Computed values

RPBE gives the (101) surface of CrFe11Si4 (space group P4mm) (slab: large) a H adsorption energy (RPBE) of -0.70 eV, a RPBE adsorption energy of CH3 of 0.44 eV and a RPBE adsorption energy difference ΔE_H − ΔE_CH3 of -1.14 eV.
r2SCAN predicts that the (110) surface of Cu6ZnO8 (space group Fm-3m) has a specific surface energy of 0.94 J m-2.
HSEsol gives Ag40GeSi7O32 (space group Cm) a magnetization M of 0.00 μB/atom.
As measured, Y2O3 (Ia-3) has a band gap of 5.5 eV and a density of 5.03 g/cm³ (cubic, X-ray density). HSE06 gives cubic Y2O3 a calculated minimum direct energy gap of 5.72 eV and a crystal density of 5.05 g/cc.
the study of adsorption in HSE06+D4 (starting from r²SCAN's structures) predicts that the (010) surface of La2Ni2Au (space group Cmmm) has an adsorption energy E_ads of OH calculated using HSE06 with the D4 dispersion correction of -1.24 eV, a HSE06+D4 adsorption energy of chlorine of -2.43 eV and a chlorine adsorption energy minus OH adsorption energy from HSE06 with the D4 dispersion correction of -1.19 eV.
HSE06 predicts that KBaBiO4 (space group P4/nmm) has a calculated minimum direct energy gap of 2.69 eV.
r2SCAN predicts that MoIr3 (space group Pm-3m) has a largest site-resolved magnetic moment of 0.41 μ_B, a volume magnetization μ_0M of 0.08 T, a modulus of the electron spin polarization P(E_F) of 28 % and a ferromagnetic stabilization energy relative to the lowest competing magnetic order of 5 meV per magnetic atom.
r2SCAN predicts that Th2Cu2In (space group P4/mbm) has a formation energy from the elements of -0.30 eV atom⁻¹.
r2SCAN predicts that the (0001) surface of Hf5Ga2C3 (space group R-3m) has a specific surface energy of 2.19 J m-2.
r2SCAN gives Bi16ZrTi15O56 (space group P-1) a calculated band gap of 2.88 eV.
r²SCAN+rVV10 gives CdSnAsP (space group I2_12_12_1) a crystal density of 5.27 g/cc, a formation energy ΔE_cp relative to the most competing phases of 4 meV per atom and a cohesive energy per atom of 3.02 eV atom⁻¹.
band alignment (HSE06, as a correction to r²SCAN+U) predicts that the (001) surface of low-temperature orthorhombic La2NiO4 (remark: about 2.0 eV less on a face of like energy) has a HSE06 valence band offset (hole barrier) from GaAs of 0.29 eV and a lower of the electron and hole barriers from GaAs (HSE06, most stable facet) of 0.29 eV.